Calculated properties

Within PBE+D3(BJ), an ultrathin sheet of rhombohedral ordered In0.5Ga0.5Se (R3m) (1-layer-thick film) (remark: doubtful) is found to have a CBM depth below vacuum of 4.45 eV.

Within RPBE, a sheet of HfSTe (remark: doubtful) is found to have a workfunction of 4.51 eV.

Within LDA, tetragonal intermetallic LaAgAl3(100) (I4mm) (8.7-Å-thick slab) is found to have a workfunction of 4.16 eV.

A neutral O interstitial in Sc2O3 (R-3c) (40-atom cell, O-rich) was studied in MACE-MPA-0 (machine-learned potential), where its ΔE_f equals 1.16 eV.

Within PBEsol, Mn substituting for Ti in Ta2TiMoC2 (P3m1) (1 in 4) is found to have a ΔE_sub of 1.27 eV.

cubic aluminum magnesium zinc oxide Al4MgZnO8 (F-43m) was studied in MACE-MPA-0 (machine-learned potential), where its average volume per atom equals 9.7 Å³ per atom.

Within PBEsol, rhombohedral Co4SbAs3S4 (R3) is found to have a theoretical density of 6.834 g/cc, an avg. NN distance r_NN of 2.278 Å, a lattice constant a of 7.912 Å, a lattice constant c of 9.554 Å, a mean separation ⟨d⟩ between antimony and its 4 closest neighbors of 2.432 Å and a mean separation ⟨d⟩ between arsenic and its 4 closest neighbors of 2.350 Å.

Within TPSS, a substitutional Sn impurity at the In site (site 6 of 6) in trigonal In6N5P (P3m1) (x_Sn = 16.7%) is found to have a near-Fermi-level density of states (DOS, window half-width ≈ 0.4 eV) of 0.152 states/eV per atom.

Within WC, a neutral Nb vacancy in Li2TaNbO6 (R3) (40-atom cell, from the pure elements) (remark: doubtful: it includes the strain energy of another functional's geometry) is found to have a ΔE_f of 17.71 eV.

The (10-10) surface of CuAl3 (P-3m1) (4.8 Å film) was studied in EAM (force field), where its E_surf equals 0.98 J m-2.

Within WC, hexagonal intermetallic Mg2Zn(10-10) (P-62m) (4.6-Å-thick slab) is found to have a near-Fermi-level density of states (DOS, window half-width ≈ 0.2 eV) of 0.556 states/eV per atom.

CsCl-type GdCd (Pm-3m) was studied in r2SCAN, where its near-Fermi-level density of states (DOS, window half-width ≈ 0.2 eV) equals 0.574 states/eV per atom, its average v_F equals 4.919 10⁵ m/s, its spin polarisation in the vicinity of the Fermi level equals 1.29 % and its maximum spin magnetic moment on a single atom equals 7.363 Bohr magnetons.

Within PBE+rVV10L, alpha-LiFeO2-type LiInO2(100) (6.5-Å-thick slab) is found to have a VBM depth below vacuum of 5.46 eV.

Mg2Pt3O8 (R-3m) was studied in PBEsol, where its lattice constant a equals 6.029 Å and its lattice constant c equals 14.51 Å.

monoclinic titanium tantalum silicide TiTaSi4(010) (P21/m) (7.2-Å-thick slab) was studied in rSCAN, where its workfunction equals 4.48 eV.

A film with its surfaces parallel to the (100) planes of ordered W0.5Mo0.5Si2 (~8 Å thick ({001} of the parent tetragonal lattice), outermost Si replaced by Ge) was studied in PBE, where its near-Fermi-level density of states (DOS, window half-width ≈ 0.2 eV) equals 0.583 states/eV per atom.

Au3Ag3Sn2 (P-6m2) was studied in PBEsol, where its lattice constant a equals 5.968 Å and its lattice constant c equals 4.773 Å.

Within LDA, a substitutional P impurity at the O site (1-fold site) in tetragonal CSiO4 (I41md) (on 1 of 16 sublattice sites) is found to have a net spin magnetization integrated over the cell of 1 Bohr magnetons and a maximum spin magnetic moment on a single atom of 0.428 Bohr magnetons.

Within PBEsol, tetragonal scandium nitride ScN (I4/mmm) (+1.6% biaxial strain in the (001) plane) is found to have a near-Fermi-level density of states (DOS, window half-width ≈ 0.4 eV) of 0.038 states/eV per atom.

hexagonal intermetallic BaNi2Al9 (P6/mmm) was studied in r2SCAN (remark: doubtful: it includes the strain energy of another functional's geometry), where its formation energy equals -0.40 eV/atom.

Within r2SCAN+D3(BJ), a neutral missing Se atom (site 3 of 3) in trigonal HfSnSSe3 (P3m1) (pure-element reservoirs, 24-atom supercell) is found to have a ΔE_f of 4.15 eV.

Within LDA, rhombohedral scandium indium oxide ScInO3(0001) (R-3) (4.7-Å-thick slab) is found to have an E_surf of 1.49 J m-2.

A neutral missing N atom (next to 1 Hf and 5 Zr) in monoclinic hafnium zirconium niobium nitride HfZr3NbN5 (Cm) (pure-element reservoirs, 30-atom supercell) was studied in LAK (remark: doubtful: it includes the strain energy of another functional's geometry), where its ΔE_f equals 3.66 eV.

A sheet of 3R-MoS2 (R3m) (3 layers) was studied in HSE06, where its calculated minimum vertical band gap equals 2.272 eV.